First-principles data

[r2SCAN meta-GGA] IrSi [Pnma], free-standing 0.83 nm thick (101) film, 12 atomic layers, both faces Ir-terminated and cut 0.21 Å above the next Si layer, 300 K, current along [10-1] (remark: not checked against measurements; magnetic here, unlike the bulk, perhaps spuriously; functionals differ widely on its moments): ballistic conductance per unit width G/W = 3.74 G₀/nm, ballistic electrical conductance divided by cross-section area = 0.349 ×10¹⁵ S/m², ballistic G/A as a fraction of the bulk value = 1.35, fraction of bulk conductivity at the same constant scattering time = 1.55, ratio of majority-spin to total ballistic conductance = 52 %
[HSE06 on r2SCAN geometries] a-In-Zn-O (cation ratio In:Zn = 1:2), O atom (bonded to 2 In and 2 Zn; 3.51 Å from the defect) at an O vacancy (charge 0; the missing O was bonded to 1 In and 3 Zn; nearest metals Zn at 1.6 Å, In at 1.6 Å, Zn at 2.2 Å, Zn at 2.8 Å and In at 3.3 Å) (remark: such values missed their lab check; a learned potential made the glass; it may ionize in a larger cell): ¹⁷O quadrupolar coupling constant C_Q = -3.05 MHz
[DD-PBE0 on HSE06 geometries] 4H-SiC, C on the Si site adjacent to the C self-interstitial (C_Si–C_i), 4H polytype, charge +1, spin 1/2, on the quasi-cubic site of Si, about Cs symmetry, nucleus: C with 3 C at 1.40 to 1.52 Å, part of the defect and with the most spin: A_iso(¹³C) = 97.6 MHz, dipolar ¹³C hyperfine coupling constant T (A∥ = a_iso + 2T) = 62.0 MHz, ∫(ρ↑ − ρ↓) dV over the atom's Voronoi cell = 0.570 electrons
[DFT (PBEsol)] Co [P63/mmc], [-12-10] step on the (10-10) surface, monolayer-high step on the unreconstructed (30-31) vicinal surface, 11.9 Å wide terraces with closely spaced top two planes, PBEsol minimum-energy edge termination with 8-fold coordinated Co as its least coordinated atom (remark: such dipoles came out smaller than the few measured ones): step dipole moment per repeat unit (positive when it reduces the work function) = -0.022 D
[r2SCAN on r2SCAN+rVV10 geometries] clean (001) face of HfO2 in the monoclinic phase, intact adsorbed ZnEt2, adsorbed at a surface density of 0.95 × 10¹⁴ per cm² (remark: the surface is metastable, as it has a lower form): ΔE_vac (adsorbate-covered minus adsorbate-free surface) = -0.74 eV
[r2SCAN meta-GGA] Ti5Si3 [P63/mcm], Mn5Si3-type, (01-10)[2-1-10] shear, other stress components relaxed (remark: run without spin, though a magnetic state lies lower at the highest stress): lowest zone-center optical phonon frequency at 28% shear strain (negative if imaginary) = 1.58 THz
[r2SCAN+rVV10] NF3 on an initially clean (110) surface of InP, non-dissociative adsorption, θ = 0.68 nm⁻² (remark: at best metastable, as a reacted form is lower in r2SCAN+rVV10): shortest N_ads–In_surf bond distance = 2.81 Å, largest F-N bond length change, adsorbed minus free molecule = -0.012 Å
[RPBE//r2SCAN+rVV10] clean (111) surface of bixbyite Y2O3, reaction YCl3(CH3CN)* + CH3CN(g) → YCl3(CH3CN)2* at a top Y atom (originally bonded to 5 O), 1.94 nm² surface cell (remark: not checked against measurements; a state may be metastable): reaction energy ΔE for taking up the ligand = 0.28 eV
[r2SCAN ΔSCF] amorphous phase of In-Ga-Zn-O with 1:4:1 cation stoichiometry, O atom (neighbours Ga at 1.80 Å (which has 4 O), Ga at 1.81 Å (4 O), Ga at 2.03 Å (6 O)), defect-free, melt-quenched sample 6 (remark: not checked against measurements; a learned potential made the glass): ΔEB(O 1s) with respect to the pristine-film O average = -0.15 eV
[HSE06-D3(BJ)//r2SCAN+rVV10] Si0.5Ge0.5(100)(2×1) with two Cl per dimer (one on each atom), etch step (*Ge)2SiCl2 → the surface without it + SiCl2(g) (SiCl2 leaving; once the site has reacted with 1 Cl2), at the Si that starts bonded to Cl at 2.03, Cl at 2.09, Ge at 2.37 and Ge at 2.43 Å, whose 2.37 Å bond breaks, whose 2.43 Å bond breaks, 1.22 nm² cell (remark: r2SCAN+rVV10 missed its lab check on desorption; includes the strain of a crowded layer; one random arrangement of the alloy): ΔEr (final state: separated products) = 1.70 eV
[rev-vdW-DF2//r2SCAN+rVV10] amorphous Si2N2O with 1.7 NH2, 3.4 OH and 3.4 NH per nm², etch step (*N)(*O)2Si(NH2) + HF(g) → (*N)(*O)SiF(NH2) + *OH (HF breaking the Si-O back bond), at the Si that starts bonded to O at 1.63, O at 1.64, N at 1.71 and N at 1.72 Å, whose 1.63 Å bond breaks, 1.18 nm² cell (remark: r2SCAN+rVV10 missed its lab check on barriers; its edge-sharing tetrahedra may be unusually reactive; one patch of a glass that a learned potential made; one site of one small amorphous model; the surface is metastable, as it has a lower form): activation energy Ea with respect to the adsorbed reactant state = 1.03 eV, TS energy relative to isolated reactants = 0.09 eV, reverse barrier = 0.36 eV
[r2SCAN+rVV10] Sr5Ti4O13:Ca (Ruddlesden-Popper structure, 1 Ca in place of Sr per 2 f.u.), σ = 0, P1, ideal-RP-cell axes, a ≤ b (remark: not checked against measurements; the cell is polar, so this may be a frozen ferroelectric's response; includes local shifts around the defects): formal-charge ionic polarization = 3.2 μC cm⁻²